1. rhombohedral GeTiSn2O8 (R3m): AM05 (remark: doubtful: it includes the strain energy of another functional's geometry) energy of formation -1.75 eV per atom
2. trigonal Sn3S4TeSe (P3m1): DFT (PBE) (remark: doubtful: it includes the strain energy of another functional's geometry) energy of formation -0.26 eV per atom
3. BeBrCl (Ima2): r²SCAN+D3(BJ) energy of formation -1.48 eV per atom
4. trigonal MgZnAsCl (P3m1), freestanding sheet, 1-layer-thick film: DFT-LDA (remark: doubtful: it includes the strain energy of another functional's geometry) energy of formation -0.69 eV per atom
5. HfZrN2O (Cm): DFT (PBEsol) (remark: doubtful) energy of formation -2.26 eV per atom
6. HfZrS4 (C2/m), sheet, 1 layer: DFT-LDA (remark: doubtful: it includes the strain energy of another functional's geometry) energy of formation -1.65 eV per atom
7. 1T-TiSe2: SCAN (remark: doubtful: it includes the strain energy of another functional's geometry) energy of formation -1.24 eV per atom
8. BaSrCuO3 (Imm2): SevenNet-l3i5 (machine-learned potential) energy of formation -2.00 eV per atom
9. orthorhombic SnGeO4 (Pmmm): DFT (PBEsol) energy of formation -1.70 eV per atom
10. trigonal Ti3SnSe8 (P-3m1): PET-OMat-S (machine-learned potential) (remark: doubtful: it includes the strain energy of another functional's geometry) energy of formation -0.84 eV per atom
11. cubic Ga4Sb3As (P-43m): MACE-MPA-0 (machine-learned potential) energy of formation -0.19 eV per atom
12. Nb2S3Te (Pmn21): r2SCAN meta-GGA (remark: doubtful: it includes the strain energy of another functional's geometry) energy of formation -1.03 eV per atom